Computed values

Task: estimate the r2SCAN+SOC result for orthorhombic NbZr3C2N2 (space group Cmmm, #65).
Answer: mean density of states in a window of roughly ±0.2 eV centred on E_F 0.311 states/eV per atom

Task: estimate the revM11 result for trigonal In3Al3Sb2As4 (space group P3m1, #156).
Answer: theoretical E_g (direct) 4.878 eV

Task: estimate the LDA result for Hf2TaMo3 (space group P4mm) (remark: doubtful: it includes the strain energy of another functional's geometry).
Answer: ΔE_f -0.11 eV per atom

Task: estimate the PBEsol+SOC result for anti-CdI2-type Ti2O (space group P-3m1).
Answer: mean density of states in a window of roughly ±0.2 eV centred on E_F 0.353 states/eV per atom and mean magnitude of the group velocity on the Fermi surface 3.858 10⁵ m/s

Task: estimate the PBEsol result for monoclinic MgSnO3 (space group P21/m, #11).
Answer: static ε_r 8.3
When MgSnO3 (phase not stated) is measured, the static permittivity is 33 (ceramic, 293 K, at 1 MHz).

Task: estimate the rVV10 result for monoclinic CoPt2Cu (space group C2/m, #12).
Answer: mean density of states in a window of roughly ±0.4 eV centred on E_F 0.912 states/eV per atom, spin polarisation near the Fermi level -53.14 % and highest spin moment of any atom 1.850 μ_B

Task: estimate the r2SCANh result for trigonal Ca3SSe2 (space group P-3m1, #164) (in the Sr3SSe2 lattice).
Answer: theoretical E_g (direct) 3.815 eV

Task: estimate the GFN1-xTB (tight binding) result for 2H-SiC (space group P63mc) (+2.4% uniaxial strain along [1-100]).
Answer: strain energy 6.999 meV/atom and applied uniaxial stress (σ > 0 for tension) 8.262 GPa